First-principles data

Zr4Zn2O in C2/m, monoclinic by r2SCAN -> r2SCAN work of adhesion to Mg(0001) 1.85 J/m2, γ_int with Mg(0001) (r2SCAN) 0.40 J/m2, r2SCAN wetting ratio with Mg(0001) 1.51
body-centered cubic Na(100)/NaCl-type NaI(100) junction by r²SCAN+rVV10 -> minimum distance across the interface d_min 3.25 Å, interfacial dipole 0.392 eV
I4/mmm Cs2HgO2(110) on C2/m AlNbO4(20-1) by r²SCAN+rVV10 with HSE06 band edges -> ΔE_v (film relative to the substrate) 1.06 eV, ΔE_c (film relative to the substrate) -0.648 eV
t-ZrO2(100)/monoclinic HfSe3(001) junction, fit 2 by r²SCAN+rVV10 -> separation work 0.563 J/m2, minimum distance across the interface d_min 3.00 Å, interfacial dipole 0.723 eV